Calculated properties

When the reaction O-Zr(NMe2)2(OH)* + H2O → O-Zr(NMe2)(OH)2* + HNMe2 (co-reactant's ligand exchange; following O-H* + Zr(NMe2)4 → O-Zr(NMe2)3* + HNMe2 and then O-Zr(NMe2)3* + H2O → O-Zr(NMe2)2(OH)* + HNMe2; the grafted Zr is bonded to one O and one OH of the surface) on α-cristobalite SiO2(101) with a single-silanol density of 4.9 nm⁻² (1.63 nm² cell) is calculated with transition-state theory on rev-vdW-DF2//r²SCAN+rVV10 (remark: r2SCAN+rVV10 missed its lab check on barriers; a barrierless path may exist; a lower path may exist), the log10 of the barrier-crossing rate in s⁻¹ per vacant site from the gas phase at 400 °C and 1 Torr is 5.0, the decadic logarithm of the unimolecular rate constant (s⁻¹) for reaction of the adsorbed complex at 100 °C is 8.5, the decadic logarithm of the unimolecular rate constant (s⁻¹) for reaction of the adsorbed complex at 200 °C is 9.4, the decadic logarithm of the unimolecular rate constant (s⁻¹) for reaction of the adsorbed complex at 300 °C is 10.0 and the decadic logarithm of the unimolecular rate constant (s⁻¹) for reaction of the adsorbed complex at 400 °C is 10.5.

When the reaction CH3(g) + H* → CH4(g) (abstraction by a radical) at a surface Si atom on H-covered Si(001)-2×1 (2.36 nm² cell) is calculated with transition-state theory on r²SCAN+rVV10 (remark: this method missed its lab check on barriers), the log10 of the barrier-crossing rate in s⁻¹ per vacant site from the gas phase at 400 °C and 1 Torr is 4.3, the log10 of the barrier-crossing rate in s⁻¹ per vacant site from the gas phase at 600 °C and 1 Torr is 4.5, the log10 of the barrier-crossing rate in s⁻¹ per vacant site from the gas phase at 800 °C and 1 Torr is 4.6 and the log10 of the barrier-crossing rate in s⁻¹ per vacant site from the gas phase at 1000 °C and 1 Torr is 4.7.

We ran transition-state theory on rev-vdW-DF2//r²SCAN+rVV10 on the etch step (*Ge)2(*SiH)Ge• + CH3F(g) → (*Ge)2(*SiH)GeF + CH3(g) (the dangling bond taking F from CH3F) on Si0.5Ge0.5(100)-(2×1):H (one H per dimer atom) (1.22 nm² cell) (remark: r2SCAN+rVV10 missed its lab check on barriers; one random arrangement of the alloy; semilocal DFT tends to lower or remove radicals' barriers) and found that its log₁₀ of the barrier-crossing rate (s⁻¹ per free site) from the gas phase at 25 °C and 1 Torr is -7.4, its log₁₀ of the barrier-crossing rate (s⁻¹ per free site) from the gas phase at 250 °C and 1 Torr is -2.4, its log₁₀ of the barrier-crossing rate (s⁻¹ per free site) from the gas phase at 600 °C and 1 Torr is 0.6, its decadic logarithm of the barrier-crossing rate constant in s⁻¹ from the adsorbed state at 25 °C is -1.2 and its decadic logarithm of the barrier-crossing rate constant in s⁻¹ from the adsorbed state at 250 °C is 4.9.

We ran transition-state theory on r²SCAN+rVV10 on the reaction AsCl3(g) → AsCl2* + Cl* (dissociative adsorption; the two halves go to the two atoms of one dimer) at whichever two nearby dimer atoms give the lowest path (bare Ge and bare Ge) on clean Ge(001)-2×1 (2.56 nm² cell) (remark: this method missed its lab check on barriers) and found that its log10 r (r in s⁻¹ per free site), from the gas phase at 1 Torr and 500 °C is 4.4.